DFT results

| Compound | Space group | Case | Method | Remark | Result |
|---|---|---|---|---|---|
| (100) pyrite PtP2 surface | - | terminated by P over Pt | r²SCAN | - | energy of occupied surface states above the valence band maximum 0.36 eV; E_CBM − ESS (lowest unoccupied surface state) 0.77 eV; isotropic surface stress f (tensile positive) -0.7 N/m |
| Sr4Se3S | P4/mmm | N_Se, 2g (0, 0, 0.25) | r2SCAN+rVV10 with HSE06 band edges | - | emission linewidth at 300 K for electron capture by the 0 charge state 0.44 eV |
| In2SiS3 | P-1 | (010) surface, ending in In over InS2, from the bulk band edges | r2SCAN+rVV10 | - | E_vac − E_VBM 4.77 eV |
| MnO(SO4) | C2/c | (11-1) slab, terminated by O over Mn, from the bulk band edges | HSE | - | electron affinity χ 5.82 eV |
| Ca(N3)2 | Fddd | H_i, in equilibrium with the competing phases the host would decompose into | r2SCAN with HSE06 band edges | - | midgap formation energy 1.86 eV |
| (10-2) CuNb3O8 surface | P2_1/c | terminated by O over CuO, from the bulk band edges | r²SCAN | - | E_vac − E_VBM 6.43 eV |
| BaAuAs | P6_3/mmc | - | r2SCAN+rVV10 | - | average volume per atom 27.0 Å³ per atom |
| (10-10) Hf6FeGa2 surface | P-62m | terminated by Hf over Ga | r²SCAN | - | outward relaxation of surface Hf atoms relative to the slab center -0.25 angstrom |
| BiSiTe3 | P-31m | Sb_Te, at the allowed chemical potentials that minimize its formation energy | r2SCAN+rVV10 with HSE06 band edges | further charges may be stable | midgap formation energy 0.36 eV |
| Ba2CaBi2 | Cmc2_1 | V_Bi, Wyckoff position 4a (0, 0.18, 0.74) | HSE | - | (2+/+) double donor level above the valence band 0.49 eV; (2+/+) double donor level below the conduction band 0.87 eV; (+/0) donor level above the valence band 1.31 eV; (+/0) donor level below the conduction band 0.05 eV |
| Sr2CaP2 | Ibam | H_i | DD-RSH-CAM | - | (+/-) transition level above the valence band 1.11 eV; (+/-) transition level below the conduction band 1.13 eV |
| Ba3Ca2Si2N6 | C2/c | Li_Ca | DD-RSH-CAM | further charges may be stable | (0/-) acceptor level above the valence band 0.76 eV; (0/-) acceptor level below the conduction band 2.35 eV |
| huntite-type YGa3(BO3)4 | R32 | (11-23) surface, ending in O (out of BO) over half a plane of B, Y, half a plane of O, O, O, half a plane of Ga, BO, 2 O, half a plane of O and Ga, from the bulk band edges | r²SCAN | - | E_vac − E_VBM 7.40 eV |
| Ba3ScB9O18 | P6_3/m | - | r²SCAN | - | formation energy per atom -2.92 eV atom⁻¹ |
| rhombohedral BiI3 | - | V_Bi | r2SCAN+rVV10 with HSE06 band edges | - | (+/0) donor level above the valence band 0.96 eV; (+/0) donor level below the conduction band 2.12 eV; (0/-) acceptor level above the valence band 0.97 eV; (0/-) acceptor level below the conduction band 2.12 eV; (-/3-) transition level above the valence band 1.28 eV; (-/3-) transition level below the conduction band 1.80 eV |
| AgAsTeO6 | P-31c | V_Te | r2SCAN with HSE06 band edges | - | unpaired-spin count for q = -3 1 |
| Gd2Ni2In | Cmmm | (010) surface, ending in half a plane of In over Gd | r²SCAN | - | vacuum work function 3.74 eV |
| TiFeRuGe | F-43m | neutral V_Ge, Ge-rich conditions | r²SCAN | ends as Ru on Ge's site beside a vacancy of Ru | formation energy before relaxation 4.48 eV |
| CaF2 | Fm-3m | (Y_Ca–Y_Ca) defect complex | r²SCAN | the host may rearrange around Y_Ca–Y_Ca(0) | (2+/0) transition level above the valence band 6.90 eV |
| (110) Zr3Ga2 surface | P4/mbm | terminated by a half-occupied layer of Zr over Zr | r²SCAN | - | outward relaxation of surface Zr atoms relative to the slab center -0.19 angstrom |
| m-HfO2 | - | (Si_Hf–Al_Hf) defect complex | HSE | some electrons of Al_Hf–Si_Hf(-3) may be the host's own | spin magnetic moment in the -3 charge state 0 μ_B |
| Ge2ON2 | Cmc2_1 | Ni_Ge, in equilibrium with the competing phases the host would decompose into | r2SCAN with HSE06 band edges | - | E_form at the VBM (q = +2) 3.83 eV; E_form at the VBM (q = +1) 3.74 eV; E_form at the VBM (q = 0) 4.56 eV; E_form at the VBM (q = -1) 6.21 eV; E_form at the VBM (q = -2) 9.82 eV |
| (101) Zr4CuP surface | P4/mcc | terminated by 2 Zr over CuP | r²SCAN | - | isotropic surface stress f (tensile positive) 1.9 N/m |
| (11-20) CdS surface | R3m | terminated by CdS over CdS | r2SCAN+rVV10 | - | isotropic surface stress f (tensile positive) 0.2 N/m |